formula	space group	case	functional	remark	result
O-deficient, In-doped monoclinic ZrO2 (P21/c), 6.25% of cation sites holding In and 1.56% of O sites empty for charge neutrality	-	zero stress, one Zr30In2O63 special quasirandom structure (SQS)	r2SCAN+rVV10	-	average low-frequency dielectric constant at constant strain 19.3; smallest principal static relative permittivity, strain-clamped 15.9; intermediate principal clamped static permittivity ε^S 20.3; largest principal static relative permittivity ε^S 21.8
substitutional germanium (Ge_In) with additional hydrogen near the a-HfO2/a-In3GaZn2O8 heterointerface	-	distance from interface 1 into the amorphous In3GaZn2O8: 3.3 Å	HSE06	one site in one model; shallow levels aren't counted; its depth differs with its charge	charge state stable throughout the band gap of amorphous In3GaZn2O8 2 e
splitting of CH3C(C)CH* into CH3CC* + CH* on the mixed aluminum/cobalt-terminated CoAl(110) surface	-	-	RPBE//rev-vdW-DF2	-	forward activation barrier from the adsorbed reactant 0.62 eV
sulfur–chromium neutral-atom pair in isolation	-	lowest-lying state found, classical elastic scattering, repulsive part of the interaction, vs. relative kinetic energy	scalar-relativistic PBE0	not checked against measurements	transport cross section at 100 eV 3.07 Å²; transport cross section at 300 eV 1.84 Å²; transport cross section at 1000 eV 0.894 Å²; transport cross section at 3000 eV 0.405 Å²
V_O with 2 added F near the a-Al2O3/a-SiO2 interface	-	distance from interface 1 into the amorphous Al2O3: 1.2 Å	r2SCAN	one site in one model; shallow levels aren't counted; includes a wider rearrangement of the stack	charge state stable throughout the band gap of amorphous Al2O3 0.00 e
BaNb7O9	P4/mmm	r2SCAN structure	HSE06 + Boltzmann transport with a constant mean free path	the same calculation in r2SCAN missed its lab check; so anisotropic that a polycrystal's value can lie far from the mean	weak-field ordinary Hall coefficient at 295 K with the magnetic field along the a axis 2.92 ×10⁻¹⁰ m³/C; ordinary weak-field Hall coefficient at 295 K with the field along the c axis (negative for electron-like carriers) -8.05 ×10⁻¹⁰ m³/C; directional mean of the ordinary Hall coefficient for ωcτ ≪ 1 at 295 K (RH < 0 for electrons) -0.737 ×10⁻¹⁰ m³/C
dissociation of adsorbed CH2CC into adsorbed CHCC and an adsorbed H atom on Ni-terminated δ-Ni2Si(100) (axes b < a < c)	-	-	r2SCAN+rVV10//rev-vdW-DF2	the same calculation in rev-vdW-DF2 missed its lab check	forward activation barrier from the adsorbed reactant 0.99 eV
InSb-I	-	Zn_{In} defect	DD-RSH-CAM	-	r_min(Zn–Sb), charge state q = -1 2.68 angstrom; off-centre displacement of the Zn atom at charge -1 0.04 angstrom